HSE06 hybrid DFT gives Mg on Al's site next to interstitial H in alpha-Al2O3 [R-3c] (charge -1, spin 1/2, about C3 symmetry, nucleus: O with 3 Al at 1.82 to 1.91 Å and 1 Mg at 1.99 Å, 2.1 Å from the atom with the most spin, mean of 3 alike) (remark: this charge is never the stable one) a ¹⁷O A-tensor eigenvalue of smallest magnitude of -24.6 MHz, a ¹⁷O principal hyperfine coupling constant (middle by magnitude) of -24.7 MHz, an oxygen-17 hyperfine interaction tensor eigenvalue farthest from zero of -49.2 MHz and a core spin-polarisation contribution to A_iso(¹⁷O) of 6.03 MHz.

HSE06 hybrid DFT gives interstitial lithium (Li_i) in quartz (O2Si) [P3221] (charge 0, spin 1/2, about C1 symmetry, nucleus: O with 2 Si at 1.60 to 1.65 Å, 1.65 Å from the atom with the most spin) (remark: this charge is never the stable one; its structure isn't quite that of the measured centre) a ¹⁷O A-tensor eigenvalue of smallest magnitude of -67.2 MHz, a ¹⁷O principal hyperfine coupling constant (middle by magnitude) of -67.6 MHz, an oxygen-17 hyperfine interaction tensor eigenvalue farthest from zero of -77.3 MHz and a core spin-polarisation contribution to A_iso(¹⁷O) of 1.07 MHz.

HSE06 hybrid DFT predicts that F on O's site next to interstitial N in monoclinic HfO2 [P21/c] (charge +1, spin 1/2, on the O site with 3 Hf at a mean 2.08 Å, about C1 symmetry, nucleus: O with 4 Hf at 2.13 to 2.27 Å, 2.77 Å from the atom with the most spin) (remark: this charge is never the stable one) has a ¹⁷O A-tensor eigenvalue of smallest magnitude of -9.68 MHz, a ¹⁷O principal hyperfine coupling constant (middle by magnitude) of -9.72 MHz, an oxygen-17 hyperfine interaction tensor eigenvalue farthest from zero of -23.3 MHz and a core spin-polarisation contribution to A_iso(¹⁷O) of 3.44 MHz.

HSE06 hybrid DFT predicts that a substitutional silicon impurity at the hafnium site (SiHf) in HfO4Zr [Pc] (polar orthorhombic phase, Hf and Zr in alternate (001) planes, charge +1, spin 1/2, about C1 symmetry, nucleus: O with 2 Hf at 2.08 to 2.16 Å, 1 Zr at 2.21 Å and 1 O at 2.31 Å, 2.31 Å from the atom with the most spin) has a ¹⁷O A-tensor eigenvalue of smallest magnitude of -5.29 MHz, a ¹⁷O principal hyperfine coupling constant (middle by magnitude) of -6.22 MHz, an oxygen-17 hyperfine interaction tensor eigenvalue farthest from zero of -135 MHz and a core spin-polarisation contribution to A_iso(¹⁷O) of 37.1 MHz.

HSE06 hybrid DFT gives a nitrogen–zinc defect pair (NO–ZnGa) in GaInO4Zn [P2/m] (Ga and Zn ordered in rows, charge +3, spin 1/2, on the O site with 1 Ga and 3 In at a mean 2.15 Å, about C1 symmetry, nucleus: O with 1 N at 1.34 Å, 1 Zn at 2.10 Å and 1 In at 2.32 Å, 1.34 Å from the atom with the most spin) a ¹⁷O A-tensor eigenvalue of smallest magnitude of 12.3 MHz, a ¹⁷O principal hyperfine coupling constant (middle by magnitude) of 14.6 MHz, an oxygen-17 hyperfine interaction tensor eigenvalue farthest from zero of -84.9 MHz and a core spin-polarisation contribution to A_iso(¹⁷O) of 25.4 MHz.

HSE06 hybrid DFT gives Cu on Zn's site next to N on O's site in wurtzite ZnO [P63mc] (charge 0, spin 1, about C1 symmetry, nucleus: O with 4 Zn at 1.96 to 1.99 Å, 3.72 Å from the atom with the most spin) a ¹⁷O A-tensor eigenvalue of smallest magnitude of -0.32 MHz, a ¹⁷O principal hyperfine coupling constant (middle by magnitude) of -0.35 MHz, an oxygen-17 hyperfine interaction tensor eigenvalue farthest from zero of -8.47 MHz and a core spin-polarisation contribution to A_iso(¹⁷O) of 2.16 MHz.

HSE06 hybrid DFT gives Si on Zr's site in monoclinic ZrO2 [P21/c] (charge +1, spin 1/2, about C1 symmetry, nucleus: O with 3 Zr at 2.08 to 2.17 Å, 2.71 Å from the atom with the most spin) a ¹⁷O A-tensor eigenvalue of smallest magnitude of -0.59 MHz, a ¹⁷O principal hyperfine coupling constant (middle by magnitude) of -0.96 MHz, an oxygen-17 hyperfine interaction tensor eigenvalue farthest from zero of -15.0 MHz and a core spin-polarisation contribution to A_iso(¹⁷O) of 3.81 MHz.